DFT results

With DFT (r2SCAN), we obtain for tetragonal europium fluorochloride (EuClF) (No. 129) an occupation n_2p per F atom of 5.5 and an occupied F 2p band center relative to the valence band maximum of -7.50 eV.

With r2SCAN+rVV10, we obtain for monoclinic C<sub>14</sub>H<sub>12</sub>CuN<sub>4</sub>O<sub>4</sub> (No. 15) a bulk modulus B<sub>0</sub> of 21 GPa.